Simulation summary

Calculations on the (101) surface of ZrMnSi in Pnma with RPBE yield an E_ads(N) from RPBE of -2.12 eV.